r2SCAN+rVV10 predicts that RbBi2Br7 [P-1] has a mass density of 5.05 g cm⁻³, a decomposition energy (negative if stable) of 6 meV per atom and a cohesive energy of 2.70 eV atom⁻¹.

r2SCAN, against HSE06's band edges predicts that substitutional C on the P site in monoclinic LaP₇ [P2₁/c] has a donor transition level below the conduction band minimum of 1.19 eV, an acceptor charge transition level referenced to the VBM of 0.66 eV, a min(E_T − E_V, E_C − E_T) for the deepest defect level of 0.66 eV, a peak emission energy E_em of the defect of 0.56 eV and a classical carrier capture barrier ΔE_b of 0.38 eV.

SCAN gives monoclinic Ba₂LaRuO₆ [C2/m] a net magnetic moment μ of 0.0 Bohr magnetons per atom.

r2SCAN+rVV10 predicts that La2SnSb [Cmcm] has an equilibrium crystal shape (ECS) elongation of 1.04, a flatness of the crystal's equilibrium form of 1.017, a fraction of the Wulff shape covered by the predominant {hkl} family of 66 %, a weighted surface energy γ̄ (Wulff shape) of 0.78 J/m2 and a formation energy at a particle size of 5 nm of -0.987 eV atom⁻¹.